Simulation summary

We ran r²SCAN on La6AgIn (space group I4/mmm, no. 139) and found that its formation energy is -0.2 eV per atom.
When Zr3Pd12In (space group P4/mmm, no. 123) is calculated with r²SCAN, the formation energy is -0.8 eV per atom.
When K2CdCl4 (space group Pbam, no. 55) is calculated with r²SCAN+rVV10, the formation energy is -1.9 eV per atom.
We ran r²SCAN+rVV10 on Cs4HTeCl (space group I4mm, no. 107) and found that its formation energy is -1.2 eV per atom.